DFT results

BeBCN3 (P63/m) by HSE => theoretical band gap E_g 3.16 eV
In2AlS4 (Imma) by r²SCAN+rVV10 => theoretical band gap E_g 0.00 eV